| Compound | Space group | Theory | Result |
|---|---|---|---|
| Pt₁₅Fe₄Mn | P4/mmm | DFT (r2SCAN) | net moment 0.00 μB per atom |
| Y₄TeS₃ | P6₃/mmc | DFT (r2SCAN) | shear modulus 46.4 GPa; Young's modulus 118 GPa; Poisson ratio 0.28; density 5.23 g/cm³; hydrostatic bulk modulus 88.3 GPa; universal anisotropy index 0.71 |
| GaBi₃S₆ | Cmc2₁ | r2SCAN+rVV10 | nearest neighbours (Ga–S) 2.24 Å; nearest neighbours (Bi–S) 2.71 Å |
| Cu3Au3Zn2 | Immm | DFT (r2SCAN) | resistivity times mean free path along worst axis 14.6 ×10⁻¹⁶ Ω m² |
| Ga₃MgCa | I4̄m2 | DFT (r2SCAN) | volume 20.6 Å³ per atom |
| γ-V₂Cu₂O₇ | - | DFT (r2SCAN) | hole mass (at 37° from the normal to the ac plane) 2.5 m_e; hole mass (at 44° from the normal to the bc plane) 4.0 m_e; hole mass (at 47° from the normal to the bc plane) 36 m_e |
| MnCuBr₅ | C2/c | r2SCAN+U+rVV10 | states at the Fermi level per eV per atom of its element (Cu 3d) 0.040; states at the Fermi level per eV per atom of its element (Mn 3d) 0.48; states at the Fermi level per eV per atom of its element (Br 4p) 0.35 |
| TcRbF₅ | C2/c | DFT (r2SCAN) | mean electron mass 1.70 electron masses |